DFT results

When Na₂CoMo₂O₈ (sodium cobalt molybdenum oxide) in P1̄ is calculated with PBE+U, the a-axis length is 5.103 Å, the unit-cell edge length b is 6.045 Å and the length of lattice vector c is 6.526 Å.
When Lu2Mn6Rh3C6 in P6/mmm is calculated with PBE, the formation energy per atom is -0.01 eV per atom.
When Hf₂Ta₂NbC₅ (hafnium tantalum niobium carbide) in R3̄m (biaxial ε∥ = +1%, (0001) plane) is calculated with PBEsol, the lattice strain perpendicular to the (0001) planes is -0.642 %.
When C in Fd-3m (+2% biaxial strain in the (001) plane, other dimensions held) is calculated with PBE+D3(BJ), the E(ε) − E(0) is 15.97 meV atom⁻¹ and the mean in-plane normal stress in the tension-positive convention is 22.07 GPa.